DFT results

layered hexagonal (held flat) GaN with Sc on 8.33% of the cation sites, clamped to the wurtzite phase's (0001) plane at -2% biaxial strain, one quasi-random Ga44Sc4N48 cell | HSE06 on r²SCAN+rVV10 geometries (remark: this method missed its lab check) | computed band gap (counting any defect levels): 3.4 eV
monoclinic (P21/c) ZrO2 with Sc on 6.25% of the cation sites and compensating vacancies on 1.56% of the O sites, clamped to the polar phase's (111) plane at +2% biaxial strain, in its own lowest orientation, one quasi-random Zr30Sc2O63 cell | HSE06 on r²SCAN+rVV10 geometries (remark: not checked against measurements) | computed band gap (counting any defect levels): 5.0 eV
In-doped wurtzite Al0.75Sc0.25N with In on 12.5% of cation sites, stress-free, single Al30Sc12In6N48 special quasirandom structure, collective polarization reversal through the hexagonal-BN-like intermediate | HSE06 on r²SCAN+rVV10 geometries | computed band gap (at the transition state): 3.2 eV
vacancy-compensated Sr-doped Hf0.5Zr0.5O2 in the antipolar Pbca structure, 3.12% Sr on cation sites, 1.56% V_O on O sites, fully relaxed, single Zr16Hf15SrO63 SQS | HSE06 on r²SCAN+rVV10 geometries (remark: not checked against measurements) | computed band gap (counting any defect levels): 5.6 eV
gallium and fluorine co-doped monoclinic ZrO2 (P21/c) with cation-site and anion-site dopant fractions of 6.25% and 3.12% respectively, fully relaxed, single Zr30Ga2O62F2 SQS | HSE06 on r²SCAN+rVV10 geometries (remark: not checked against measurements) | computed band gap (counting any defect levels): 5.2 eV
polar orthorhombic (Pca21) HfO2 with Nb on 6.25% of the cation sites and N on 3.12% of the anion sites, stress-free, one quasi-random Hf30Nb2O62N2 cell | LDA (remark: not checked against measurements) | computed band gap (counting any defect levels): 3.1 eV
Hf0.5Zr0.5O2 (polar orthorhombic, No. 29) doped with Y on 6.25% of cation sites and F on 3.12% of anion sites, mechanically free, single SQS configuration Hf15Zr15Y2O62F2, uniform polarization flip, spacer layers turn polar and polar layers turn into spacers | HSE06 on r²SCAN+rVV10 geometries | computed band gap (at the transition state): 5.9 eV
tetragonal (P42/nmc) phase of Hf0.5Zr0.5O2 doped with Gd on 12.5% of cation sites, with 3.12% of the O sites vacant for charge compensation, polar-phase (001) in-plane lattice, ε∥ = -2%, this phase in its lowest-energy epitaxial orientation, single quasirandom Hf14Zr14Gd4O62 supercell | HSE06 on r²SCAN+rVV10 geometries (remark: not checked against measurements; the tetragonal cell is distorted, and is tetragonal only on average; nearer to cubic than to tetragonal; 4f levels left out) | computed band gap (counting any defect levels): 5.5 eV
single-layer GaSe covered by an antiparallel ZrS2 monolayer in the AbbA BaC arrangement, anion positions in capital letters, lowest plane first, strained to remove the lattice mismatch | LDA (remark: not checked against measurements) | computed band gap: 0.5 eV
the 180° domain wall on (21-30) in wurtzite CdS, an IDB* with a kink every 2½ cells, whose step moves those kinks, at +3% biaxial strain across the polar axis | HSE06 on r²SCAN+rVV10 geometries (remark: not checked against measurements; small changes of the gap are unreliable) | computed band gap (of a single domain, on the supercell's k-mesh): 2.1 eV | computed band gap (with the walls, on the supercell's k-mesh): 2.1 eV | E_VBM − E_VBM(single domain): 0.02 eV | CBM relative to the single-domain CBM: 0.01 eV
tetragonal polymorph of ZrO2 (P42/nmc) with 3.12% of its cation sites taken by Al and 3.12% by Ta, fully relaxed, single Zr30AlTaO64 SQS | r2SCAN (remark: not checked against measurements) | computed band gap (counting any defect levels): 4.5 eV
rock salt Al0.67Sc0.33N with In on 4.17% of the cation sites, stress-free, one quasi-random Al30Sc16In2N48 cell | LDA (remark: the same calculation in HSE06 missed its lab check) | computed band gap (counting any defect levels): 1.3 eV
rutile TiO2 with 2 In for Ti and 1 Mo for Ti in 8 formula units, lowest arrangement found, stress-free, space group Imm2 | DD-PBE0 on r²SCAN+rVV10 geometries (remark: not checked against measurements) | computed band gap: 3.5 eV
perovskite SrTiO3 with 3 Sr replaced by Ba in a supercell of 4 formula units, lowest arrangement found, (111) film at -2% biaxial strain, space group Pm | HSE06 on r²SCAN+rVV10 geometries (remark: not checked against measurements; for one orientation of the dopants) | computed band gap: 3.6 eV
AbA BcB CbC AcA polytype of 4-layer MoS2, site letters run upward through the stack, cations lowercase and anions uppercase | optB86b-vdW (remark: not checked against measurements) | computed band gap: 1.0 eV
P21/c monoclinic phase of Hf0.5Zr0.5O2 with Zn dopants at 3.12% of cation sites and charge-neutralizing O vacancies at 1.56% of sites, polar-phase (001) in-plane lattice, ε∥ = 0%, this phase in its lowest-energy epitaxial orientation, single quasirandom Zr16Hf15ZnO63 supercell | HSE06 on r²SCAN+rVV10 geometries (remark: not checked against measurements) | computed band gap (counting any defect levels): 5.4 eV
Ga-doped rutile TiO2 with 2 Ga replacing Ti and 1 O vacancy per 8 formula units, most stable configuration found, (110)-oriented film pseudomorphic on RuO2, P1 symmetry | r²SCAN+rVV10 (remark: not checked against measurements; for one orientation of the dopants) | computed band gap: 2.4 eV
monolayer PtS2 on a polar monolayer of CuInP2S6, √3×√3 on 1×1 cells, rotated by 30°, the polar layer strained to fit, the polar layer's dipole towards PtS2, which lies on its side with the Cu | HSE06 on r²SCAN+rVV10 geometries (remark: not checked against measurements) | computed band gap: 2.2 eV
wurtzite Al0.67Sc0.33N with Zn on 2.08% of the cation sites and O on 2.08% of the anion sites, fully relaxed, single Al31Sc16ZnN47O SQS | HSE06 (remark: this method missed its lab check) | computed band gap (counting any defect levels): 4.5 eV
monoclinic HfO2, space group P21/c, with Ti substituted on 6.25% of the cation sublattice, polar-phase (001) in-plane lattice, ε∥ = +1%, this phase in its lowest-energy epitaxial orientation, single quasirandom Hf30Ti2O64 supercell | HSE06 on r²SCAN+rVV10 geometries (remark: not checked against measurements) | computed band gap (counting any defect levels): 4.7 eV
perovskite SrTiO3 with 1 Ti replaced by Zr in a supercell of 4 formula units, (110) film, -2% epitaxial strain, P1 structure | DD-PBE0 on r²SCAN+rVV10 geometries (remark: not checked against measurements; for one orientation of the dopants) | computed band gap: 4.0 eV
180° domain wall on (010) in polar orthorhombic (Pca21) HfO2, with the tetragonal pattern reversed and the polar layers shifted by half a cell, strained across the polar axis by 0% along a and +3% along b | HSE06 on r²SCAN+rVV10 geometries (remark: not checked against measurements) | computed band gap (of a single domain, on the supercell's k-mesh): 6.0 eV | computed band gap (with the walls, on the supercell's k-mesh): 5.4 eV | E_VBM − E_VBM(single domain): 0.43 eV | CBM relative to the single-domain CBM: -0.20 eV
(11-20)-plane 180° domain wall of wz-ZnO, {11-20} inversion domain boundary, biaxially strained by +4% in the plane normal to [0001] | HSE06 on r²SCAN+rVV10 geometries (remark: not checked against measurements; small changes of the gap are unreliable) | computed band gap (of a single domain, on the supercell's k-mesh): 2.5 eV | computed band gap (with the walls, on the supercell's k-mesh): 2.5 eV | E_VBM − E_VBM(single domain): 0.01 eV | CBM relative to the single-domain CBM: 0.01 eV
Gd,Sc-codoped polar orthorhombic (Pca2_1) HfO2 with Gd on 6.25% and Sc on 6.25% of the cation sites and compensating vacancies on 3.12% of the O sites, unstressed, one Hf28Gd2Sc2O62 SQS, uniform polarization inversion, SA-type oxygen displacement across the cation planes, Pbcm structure on the path | HSE06 on r²SCAN+rVV10 geometries (remark: 4f levels left out) | computed band gap (at the transition state): 4.9 eV
Al-doped rutile TiO2 with 2 Al replacing Ti and 1 O vacancy per 16 formula units, coherent (110) epitaxy on RuO2, most stable of the configurations tested, Cm | DD-PBE0 on r²SCAN+rVV10 geometries (remark: not checked against measurements; the rutile cell can't hold a distortion that may lower it; for one orientation of the dopants) | computed band gap: 3.5 eV
ZrO2 in the polar orthorhombic Pca2_1 phase, epitaxial constraint: polar phase (111), biaxial strain -2%, orientation chosen by lowest energy for this phase | HSE06 on r²SCAN+rVV10 geometries (remark: not checked against measurements) | computed band gap: 5.6 eV
tantalum and nitrogen co-doped monoclinic Hf0.5Zr0.5O2 (P21/c) with cation-site and anion-site dopant fractions of 6.25% and 3.12% respectively, fully relaxed, single Hf15Zr15Ta2O62N2 SQS | HSE06 (remark: not checked against measurements) | computed band gap (counting any defect levels): 4.9 eV
monoclinic Hf0.5Zr0.5O2, space group P21/c, with Ge substituted on 6.25% of the cation sublattice, polar-phase (001) in-plane lattice, ε∥ = +3%, this phase in its lowest-energy epitaxial orientation, single quasirandom Hf15Zr15Ge2O64 supercell | HSE06 on r²SCAN+rVV10 geometries (remark: not checked against measurements) | computed band gap (counting any defect levels): 5.3 eV
perovskite CaTiO3 with 5 Ti replaced by Hf in a supercell of 8 formula units, stress-free P1 structure, one SQS configuration | HSE06 on r²SCAN+rVV10 geometries (remark: not checked against measurements) | computed band gap: 4.5 eV
antipolar orthorhombic (Pbca) ZrO2 with Y on 3.12% of the cation sites and Nb on 3.12% of the cation sites, stress-free, one quasi-random Zr30YNbO64 cell | r2SCAN (remark: not checked against measurements) | computed band gap (counting any defect levels): 3.6 eV
tetragonal ZrO2:Sn (P42/nmc, Sn at 12.5% of cations), fully relaxed, single Zr28Sn4O64 SQS | PBEsol (remark: not checked against measurements) | computed band gap (counting any defect levels): 3.7 eV
ZrO2 + 6.25 at.% Ti (cation basis), orthorhombic Pbca, antipolar, polar-phase (111) in-plane lattice, ε∥ = +1%, this phase in its lowest-energy epitaxial orientation, single quasirandom Zr30Ti2O64 supercell | HSE06 on r²SCAN+rVV10 geometries (remark: not checked against measurements) | computed band gap (counting any defect levels): 4.6 eV